DFT results

| compound | system | theory | remark | initial-state N 1s binding-energy shift caused by the defect (one atom 3.2 Å from the defect's centre, the lower in value of 2 sorts there) [eV] | initial-state N 1s binding-energy shift caused by the defect (mean over 2 atoms 3.2 Å from the defect's centre, the higher in value of 2 sorts there) [eV] | initial-state N 1s binding-energy shift caused by the defect (mean over 2 atoms 3.3 Å from the defect's centre, the lower in value of 2 sorts there) [eV] | initial-state N 1s binding-energy shift caused by the defect (one atom 3.3 Å from the defect's centre, the higher in value of 2 sorts there) [eV] | initial-state Ga 2p binding-energy shift caused by the defect (one atom 3.4 Å from the defect's centre) [eV] | initial-state N 1s binding-energy shift caused by the defect (one atom 3.5 Å from the defect's centre) [eV] |
|---|---|---|---|---|---|---|---|---|---|
| Si₃N₄/GaN system (polar GaN orientations) | N vacancy (charge +1; 3.3 Å into the GaN from the interface at the N face (000-1) of GaN; nearest its centre are Ga at 1.9 Å, Ga at 1.9 Å and Ga at 2.0 Å) in a stack | PBEsol on HSE06 geometries | atoms' shifts narrowly missed their lab check; one small model of the interface | 0.28 | 0.45 | 0.32 | 0.56 | 0.24 | 0.59 |